DFT results

- triclinic BaZn$_2$B$_2$O$_6$ (P$\bar{1}$, no. 2), Ag-for-Zn substitution (AgZn), 1/6 substitution: PBEsol total spin moment per cell 1 Bohr magnetons, max. atomic spin moment m$_s$ 0.319 Bohr magnetons
- hexagonal SrAuAs (P6$_3$/mmc, no. 194), Ge-for-As substitution (GeAs), 1/8 substitution: LDA (remark: doubtful) total spin moment per cell 0.014 Bohr magnetons, max. atomic spin moment m$_s$ 0.001 Bohr magnetons
- ordered ZnS₀.₇₅Se₀.₂₅ (Pmc2₁), B incorporated on the Zn sublattice (site 2 of 4), 1 in 16: vdW-DF2 (remark: doubtful: the moment doesn't fit the electron count, so bands are partly filled on this k-mesh) total spin moment per cell 0.636 Bohr magnetons, max. atomic spin moment m$_s$ 0.097 Bohr magnetons
- orthorhombic Zn$_3$STe$_2$ (C222, no. 21), Al-for-Zn substitution (AlZn) (next to 4 Te), 1/12 substitution: BEEF-vdW (remark: doubtful) total spin moment per cell 0.137 Bohr magnetons, max. atomic spin moment m$_s$ 0.013 Bohr magnetons
- K2PdO2 (Cmc21), Ba substituting for K (18-fold site), 1 in 12: PBEsol total spin moment per cell 1 Bohr magnetons, max. atomic spin moment m$_s$ 0.219 Bohr magnetons
- HfZrTiS6, chlorine substituting for sulfur (next to 2 Hf and 1 Zr) in a sheet, dopant: Cl, 5.56%: LDA (remark: doubtful) total spin moment per cell 0.004 Bohr magnetons, max. atomic spin moment m$_s$ 0.001 Bohr magnetons
- orthorhombic K$_2$LiGaAs$_2$ (Cmce, no. 64), Pb-for-Ga substitution (PbGa), 1/4 substitution: PBEsol+D3 (remark: doubtful: the moment doesn't fit the electron count, so bands are partly filled on this k-mesh) total spin moment per cell 0.581 Bohr magnetons, max. atomic spin moment m$_s$ 0.049 Bohr magnetons
- rhombohedral Ga$_6$AlSb$_7$ (R3, no. 146), neutral Sb vacancy defect (VSb) (site 3 of 3), calculated in a cell of 28 atoms: PBE0 (remark: doubtful) total spin moment per cell 1 Bohr magnetons
- cubic NaAg$_3$S$_2$ (Fd$\bar{3}$m, no. 227), Ni-for-Ag substitution (NiAg), 1/12 substitution: mBJ total spin moment per cell 1 Bohr magnetons, max. atomic spin moment m$_s$ 0.994 Bohr magnetons
- gamma-TeO$_2$ (P2$_1$2$_1$2$_1$, no. 19), vanadium-for-Te substitution, 1/8 substitution: PBEsol (remark: doubtful: it relaxed to a cell whose proportions differ from the given one's by over 8%) total spin moment per cell 1 Bohr magnetons, max. atomic spin moment m$_s$ 0.668 Bohr magnetons
- monoclinic Mg$_2$SeTe (Cm, no. 8), Sb-for-Se substitution (SbSe) (site 2 of 2), 1/12 substitution: LDA total spin moment per cell 1 Bohr magnetons, max. atomic spin moment m$_s$ 0.536 Bohr magnetons
- Nb2VPd9 (P4/mmm), neutral V-on-Nb antisite, 24-atom cell: r2SCAN+D3(BJ) (remark: doubtful: the run may have ended in a false, metastable or unconverged electronic or spin state) total spin moment per cell 6.858 Bohr magnetons, max. atomic spin moment m$_s$ 2.199 Bohr magnetons